With MACE-MPA-0 (machine-learned potential), we obtain for neutral antisite In on the Ga sublattice (next to 3 As and 1 P) in In₃Ga₂P₂As₃ in Cm (30-atom simulation cell, with respect to the elemental phases) a formation energy of 0.3 eV. With DFT (r2SCAN), we obtain for a neutral vacancy on the Al sublattice (site 1 of 5) in InAl₅N₄P₂ in Cm (36-atom simulation cell, with respect to the elemental phases) (remark: doubtful) a formation energy of 1.4 eV. Calculations on a neutral S-on-Cd antisite (site 5 of 6) in Cd8S7Se in Pmm2 (32-atom cell, from the pure elements) with DFT (LDA) (remark: doubtful: it includes the strain energy of another functional's geometry) yield a formation energy of 2.9 eV. With PET-OMat-S (machine-learned potential), we obtain for a neutral vacancy on the Be sublattice in CsBe₂I₅ in C2 (32-atom simulation cell, with respect to the elemental phases) a formation energy of 2.5 eV. With BEEF-vdW, we obtain for a neutral vacancy on the Hf sublattice (site 2 of 2) in ordered Hf₀.₇₅Ti₀.₂₅Se₂ in P3̄m1 (36-atom simulation cell, with respect to the elemental phases) (remark: doubtful: it includes the strain energy of another functional's geometry) a formation energy of 6.8 eV. With revTPSS, we obtain for neutral antisite Ge on the P sublattice in NaGeP in P6₃mc (24-atom simulation cell, with respect to the elemental phases) (remark: doubtful: it includes the strain energy of another functional's geometry) a formation energy of 1.2 eV. Calculations on a neutral vacancy on the Hf sublattice (site 2 of 2) in Cu₄Hf₃Sn₄ in I4̄2m (33-atom simulation cell, with respect to the elemental phases) with mBEEF (remark: doubtful: it includes the strain energy of another functional's geometry) yield a formation energy of 2.8 eV. With PET-MAD-S 1.6 (machine-learned potential), we obtain for a neutral vacancy on the Au sublattice (7-fold site) in Au₇Al₃ in P6₃mc (in the aluminum-rich limit, using a cell of 40 atoms) a formation energy of 0.3 eV. Calculations on a neutral vacancy on the Si sublattice in YNiCuSi₂ in I4̄m2 (25-atom simulation cell, with respect to the elemental phases) with DFT (LDA) (remark: doubtful: it includes the strain energy of another functional's geometry) yield a formation energy of 3.2 eV. With HSE06+D3(BJ), we obtain for neutral antisite P on the Zr sublattice (site 3 of 3) in Zr₅P₂Se₄ in C2/m (33-atom simulation cell, with respect to the elemental phases) (remark: doubtful: it includes the strain energy of another functional's geometry) a formation energy of 4.2 eV. Calculations on neutral antisite Ga on the Ca sublattice (next to 12 Ag and 4 Ca) in Ca₃Ag₈Ga in Cm (36-atom simulation cell, with respect to the elemental phases) with DFT-PBEsol yield a formation energy of 0.8 eV. Calculations on a neutral native Sc interstitial in Sc₂C in R3̄m (in the scandium-rich limit, using a cell of 36 atoms) with SevenNet-l3i5 (machine-learned potential) yield a formation energy of 3.8 eV.